DFT results

When Fe2Co4SiGe3 (space group Pmm2) is calculated with MACE-MPA-0 (machine-learned potential), the average volume per atom is 12.6 A^3/atom. We ran SevenNet-0 (machine-learned potential) on tetragonal Ti3Fe2Al (space group P4/mmm) and found that its average volume per atom is 14.1 A^3/atom. We ran PET-OMat-S (machine-learned potential) on Cr2Ni5Rh (space group I4/mmm) and found that its average volume per atom is 11.6 A^3/atom. We ran rMS-RPBEl on hexagonal IrAl3 (space group P63/mmc) and found that its average volume per atom is 15.5 A^3/atom.